xieite (FeCr2O4); r2SCAN+U; formation energy -2.05 eV per atom; vs expt.: FeCr2O4 (chromite, Fd-3m): formation enthalpy = -1444.7 kJ/mol, or -2.139 eV/atom (298 K)
Ag2MnSnS4 (I-4), absolute temperature 300 K; r2SCAN; frequency below which heat is carried in 100 nm grains (50%) 29 cm-1; frequency below which heat is carried in 100 nm grains (90%) 99 cm-1